Simulation summary

## RbZn4P3 in R-3m
B3PW91 results
calculated smallest direct gap: 1.786 eV

## C6H10N22O4 in P-1, under an applied pressure of 3 GPa
HSE12s results
calculated smallest direct gap: 3.740 eV

## Sr4CaTe5 in R-3m, on the lattice of Ba4CaTe5
DFT-PBEsol results
calculated smallest direct gap: 2.319 eV

## YLu2TaO7 in Cmcm, (001)-plane biaxial strain: +2.25%, cell clamped out of plane
DFT-HSE06 results
calculated smallest direct gap: 5.080 eV
energy relative to the unstrained cell: 14.71 meV/atom
mean in-plane stress, positive in tension: 7.995 GPa

## InAl4PSb4 in R3m, lattice parameters set to GaAl4PSb4 values
DFT-r2SCAN results
remark: doubtful: the gap is so narrow that the bands may be crossed or inverted
calculated smallest direct gap: 0.123 eV

## Li3BiO4 in I-43m, lattice parameters set to Li3NbO4 values
DFT-HSE06 results
calculated smallest direct gap: 3.352 eV
shear modulus (Hill average): 62.30 GPa
Young's modulus (Hill average): 162.0 GPa
elastic constant C11: 192.4 GPa
elastic constant C12: 106.5 GPa
elastic constant C44: 79.96 GPa

## Ge4Se3Te in Pm
evGW0@r2SCAN results
calculated smallest direct gap: 0.998 eV

## ordered MgS0.25Se0.75 in Pmm2
DD-PBE0 results
calculated smallest direct gap: 4.298 eV